Relaxed structures from a DFT study of B on C's site next to interstitial C in C (Fd-3m)

They can include metastable forms, forms that only their symmetry keeps from distorting, and reference structures, such as a clean host or a free molecule. Many lattices were held, and may come from another functional. Learned potentials proposed many of the starting structures, and made any amorphous part.

A supercell with the defect (1 B and 216 C atoms, net moment 1 μB), relaxed in HSE06:
217
Lattice="0 0 10.6793 0 -10.6793 0 10.6793 0 0" pbc="T T T"
C 4 -10.269 0.41
C 0.438 -10.241 0.437
C 7.563 -10.233 0.439
C 2.216 -8.474 0.424
C 5.781 -8.454 0.447
C 9.339 -8.456 0.437
C 0.439 -6.684 0.438
C 4.004 -6.68 0.449
C 7.563 -6.673 0.448
C 5.786 -4.89 0.447
C 9.35 -4.896 0.447
C 0.446 -3.121 0.446
C 4.008 -3.107 0.439
C 7.57 -3.114 0.445
C 2.22 -1.344 0.435
C 5.789 -1.338 0.436
C 9.344 -1.337 0.442
C 2.231 -4.903 0.457
C 3.102 -9.414 1.272
C 10.222 -9.352 1.325
C 6.674 -9.347 1.33
C 1.317 -7.582 1.316
C 4.873 -7.575 1.341
C 8.455 -7.565 1.33
C 6.673 -5.78 1.341
C 10.24 -5.79 1.337
C 1.34 -4.01 1.339
C 4.901 -3.98 1.323
C 8.462 -4.005 1.334
C 3.114 -2.224 1.329
C 6.682 -2.218 1.328
C 10.234 -2.232 1.332
C 1.323 -0.465 1.322
C 4.896 -0.461 1.317
C 8.453 -0.445 1.33
C 3.129 -5.8 1.353
C 3.978 -8.572 2.135
C 2.206 -10.272 2.205
C 5.788 -10.26 2.207
C 9.337 -10.239 2.219
C 0.425 -8.474 2.215
C 7.567 -8.45 2.216
C 2.216 -6.722 2.213
C 9.346 -6.676 2.223
C 0.458 -4.904 2.23
C 7.575 -4.885 2.228
C 4.017 -4.842 2.218
C 2.223 -3.105 2.222
C 5.798 -3.094 2.221
C 9.351 -3.118 2.224
C 0.436 -1.344 2.22
C 4.005 -1.339 2.217
C 7.572 -1.335 2.221
C 5.774 -6.661 2.25
C 2.978 -7.824 2.972
C 1.273 -9.415 3.101
C 4.901 -9.393 3.082
C 8.453 -9.345 3.111
C 6.679 -7.567 3.112
C 10.232 -7.569 3.111
C 1.356 -5.801 3.129
C 8.459 -5.782 3.115
C 4.989 -5.606 3.115
C 3.116 -3.97 3.115
C 6.721 -3.951 3.116
C 10.242 -4.009 3.117
C 1.329 -2.224 3.113
C 4.902 -2.212 3.113
C 8.468 -2.218 3.114
C 3.108 -0.459 3.107
C 6.682 -0.451 3.108
C 10.217 -0.461 3.111
C 3.855 -7.351 3.882
C 0.411 -10.269 3.999
C 4 -10.255 3.999
C 7.576 -10.245 4.002
C 2.136 -8.572 3.974
C 5.826 -8.508 3.959
C 9.342 -8.454 4.002
C 0.45 -6.68 4.003
C 7.567 -6.666 4.006
C 9.352 -4.894 4.006
C 2.221 -4.842 4.017
C 5.864 -4.79 4.013
C 0.44 -3.107 4.007
C 4.012 -3.088 4.012
C 7.593 -3.087 4.006
C 2.218 -1.339 4.004
C 5.792 -1.329 4.005
C 9.344 -1.338 4.003
C 4.126 -6.153 4.124
C 3.083 -9.394 4.901
C 6.688 -9.364 4.882
C 10.228 -9.348 4.891
B 4.932 -7.661 4.934
C 1.343 -7.575 4.871
C 8.454 -7.56 4.893
C 10.24 -5.785 4.895
C 6.698 -5.747 4.899
C 1.325 -3.981 4.901
C 8.469 -3.993 4.898
C 4.92 -3.943 4.919
C 3.113 -2.213 4.901
C 6.689 -2.206 4.899
C 10.231 -2.223 4.896
C 1.318 -0.461 4.896
C 4.895 -0.448 4.895
C 8.461 -0.446 4.893
C 3.121 -5.604 4.993
C 2.207 -10.26 5.788
C 5.784 -10.237 5.784
C 9.342 -10.23 5.784
C 0.448 -8.454 5.78
C 3.96 -8.511 5.829
C 7.559 -8.449 5.777
C 2.253 -6.661 5.775
C 9.347 -6.672 5.784
C 5.795 -6.61 5.795
C 0.448 -4.891 5.786
C 7.582 -4.876 5.79
C 2.222 -3.094 5.798
C 5.801 -3.08 5.8
C 9.351 -3.11 5.788
C 0.436 -1.338 5.788
C 4.005 -1.329 5.792
C 7.572 -1.325 5.788
C 4.015 -4.788 5.866
C 4.882 -9.365 6.69
C 1.331 -9.347 6.673
C 8.45 -9.338 6.671
C 3.113 -7.567 6.68
C 10.237 -7.563 6.671
C 6.67 -7.548 6.669
C 1.343 -5.78 6.673
C 8.461 -5.778 6.677
C 4.9 -5.746 6.698
C 6.684 -3.99 6.683
C 10.238 -4.003 6.678
C 3.117 -3.95 6.722
C 1.329 -2.218 6.682
C 4.9 -2.206 6.689
C 8.459 -2.22 6.677
C 3.109 -0.452 6.682
C 6.677 -0.439 6.676
C 10.23 -0.442 6.674
C 0.44 -10.233 7.563
C 4.003 -10.246 7.576
C 7.563 -10.227 7.562
C 2.217 -8.45 7.567
C 9.342 -8.451 7.56
C 5.778 -8.449 7.559
C 0.448 -6.673 7.562
C 4.007 -6.666 7.567
C 7.566 -6.669 7.565
C 2.229 -4.884 7.575
C 5.792 -4.876 7.582
C 9.349 -4.892 7.568
C 0.445 -3.114 7.569
C 4.007 -3.086 7.593
C 7.571 -3.107 7.57
C 2.221 -1.335 7.571
C 5.789 -1.325 7.572
C 9.344 -1.332 7.565
C 6.672 -9.338 8.45
C 10.229 -9.344 8.45
C 3.111 -9.345 8.453
C 1.331 -7.565 8.455
C 4.894 -7.56 8.453
C 8.453 -7.561 8.452
C 3.116 -5.782 8.459
C 6.678 -5.778 8.46
C 10.237 -5.784 8.455
C 1.334 -4.005 8.461
C 4.899 -3.993 8.469
C 8.458 -4.002 8.458
C 3.115 -2.217 8.468
C 6.678 -2.22 8.458
C 10.234 -2.224 8.455
C 1.33 -0.445 8.452
C 4.893 -0.447 8.461
C 8.453 -0.442 8.452
C 2.22 -10.239 9.337
C 5.785 -10.23 9.341
C 9.341 -10.234 9.34
C 0.438 -8.456 9.338
C 4.003 -8.454 9.341
C 7.561 -8.451 9.342
C 2.224 -6.676 9.345
C 5.785 -6.672 9.347
C 9.343 -6.674 9.342
C 0.447 -4.896 9.349
C 7.569 -4.892 9.349
C 9.347 -3.115 9.346
C 0.443 -1.337 9.343
C 4.004 -1.338 9.344
C 7.566 -1.332 9.344
C 4.007 -4.893 9.351
C 2.225 -3.118 9.35
C 5.789 -3.11 9.35
C 1.325 -9.352 10.221
C 4.891 -9.348 10.228
C 8.45 -9.344 10.229
C 3.111 -7.569 10.231
C 6.672 -7.563 10.236
C 10.228 -7.567 10.228
C 1.337 -5.79 10.239
C 4.896 -5.785 10.239
C 8.456 -5.784 10.237
C 3.118 -4.009 10.241
C 6.679 -4.003 10.237
C 10.237 -4.008 10.236
C 1.333 -2.232 10.233
C 4.897 -2.223 10.231
C 8.456 -2.224 10.233
C 3.112 -0.461 10.217
C 6.675 -0.442 10.23
C 10.23 -0.448 10.229
